Calculations on an H atom (of a hydroxyl; nearest O at 0.984 and 1.97 Å; its O has Zn at 1.96 Å (which has 3 O), Zn at 2.16 Å (5 O), In at 2.22 Å (3 O)) at interstitial H (charge -1; as a hydroxyl; nearest metals Zn at 2.3 Å, Zn at 2.6 Å, In at 2.9 Å, In at 3.0 Å and In at 3.3 Å) in InGaZnO4 in a low-density amorphous state at 5.24 g/cm³ with r2SCAN (remark: such values missed their lab check, which had only other elements; a learned potential made the glass; metals trap two of the electrons, and in HSE06 such forms are almost never as stable as charge +1) yield a ²H QCC (C_Q) of 0.244 MHz and an EFG asymmetry parameter η of 0.03.